Simulation summary

Q: What does ωB97X-D3(BJ) give for the transition state of the gas-phase ligand exchange Ta((CH3)3CN)(N(CH3)2)3 + SiH2Cl2 → Ta((CH3)3CN)(N(CH3)2)2Cl + SiH2ClN(CH3)2 (singlet pathway, elementary step 1 of 2)?
A: The Ta-N internuclear distance for the bond broken in going from reactants to products is 2.06 Å, the tantalum-nitrogen bond order from Mayer analysis for the bond that the reaction breaks is 0.79, the Si-Cl internuclear distance for the bond broken in going from reactants to products is 2.05 Å, the silicon-chlorine bond order from Mayer analysis for the bond that the reaction breaks is 1.10, the tantalum–chlorine distance for the bond that the reaction forms is 4.01 Å and the Mayer bond order of the Ta–Cl bond formed in the reaction is 0.00.

Task: estimate the ωB97X-D3(BJ) result for an intermediate of the gas-phase ligand exchange Ta((CH3)3CN)(N(CH3)2)3 + BH3 → TaH((CH3)3CN)(N(CH3)2)2 + BH2N(CH3)2 (in the singlet state, with the new bonds and those yet to be cleaved).
Answer: Ta-N internuclear distance for the bond broken in going from reactants to products 2.19 Å, tantalum-nitrogen bond order from Mayer analysis for the bond that the reaction breaks 0.53, B-H internuclear distance for the bond broken in going from reactants to products 1.26 Å, boron-hydrogen bond order from Mayer analysis for the bond that the reaction breaks 0.74, tantalum–hydrogen distance for the bond that the reaction forms 2.15 Å and Mayer bond order of the Ta–H bond formed in the reaction 0.19